- TiN(111), with a full layer of F in the places of the next N versus amorphous SiO2 with 4.1 OH per nm², initial uptake of MoOCl4 with no inhibitor, at 10 Pa precursor: transition-state theory on rev-vdW-DF2//r²SCAN+rVV10 (no better than guessing on published processes) (remark: this method missed its lab check on sticking probabilities; first steps on ideal surfaces, not a film's selectivity; one patch of a glass that a learned potential made; the limits are for a further step that takes 1 s or no time; the slab has a lower form; this approach missed its lab check on selectivity) lower limit of log10 of the uptake rate on F-covered TiN over that on SiO2 (550 °C) -3.8, upper limit of log10 of the uptake rate on F-covered TiN over that on SiO2 (550 °C) -1.8